First-principles data

| compound | system | theory | remark | result |
|---|---|---|---|---|
| amorphous HfO2 with 6.7 OH per 100 Å² of surface | reaction O-H* + HfCpCl3 → O-Hf(C5H5)Cl2* + HCl (HfCpCl3 = trichloro(cyclopentadienyl)hafnium) at a full inhibitor layer of (dimethylamino)trimethylsilane (bound by SiMe3(NMe2) + H* → SiC3H9* + C2H7N; 2.5 per nm²), less one molecule per cell,, 1.19 nm² surface unit cell | r2SCAN+rVV10 | one patch of a glass that a learned potential made | Bader charge of the reacting O atom at the transition state -1.34 e; Bader charge of the reacting H atom at the transition state 0.46 e; Bader charge of the reacting Hf atom at the transition state 2.39 e; Bader charge of the reacting Cl atom at the transition state -0.53 e |
| amorphous Al2O3 with 7.2 OH per 100 Å² of surface | reaction O-H* + MoO2Cl2 → O-MoO2Cl* + HCl at a full inhibitor layer of 1,2-ethanedithiol (bound by ethanedithiol + OH* → C2H5S2* + H2O; 2.7 per nm²), 1.11 nm² surface unit cell | r2SCAN+rVV10 | one patch of a glass that a learned potential made; the slab has a lower form | Bader charge of the reacting O atom at the transition state -1.30 e; Bader charge of the reacting H atom at the transition state 0.47 e; Bader charge of the reacting Mo atom at the transition state 2.57 e; Bader charge of the reacting Cl atom at the transition state -0.50 e |